Calculated properties

Calculations on Al2PSb(11-20) [R3m] (12.4 Å slab) with PBE yield a ⟨dNN⟩ of 2.448 angstrom, a slab thickness d between the centres of the outermost atoms of 11.50 angstrom and a shortest interatomic distance of 2.341 angstrom.
With RPBE, we obtain for a Cl_Br center in SrHBr [P4/nmm] (site fraction 1/16) (remark: doubtful: it includes the strain energy of another functional's geometry) a substitutional energy of -0.40 eV.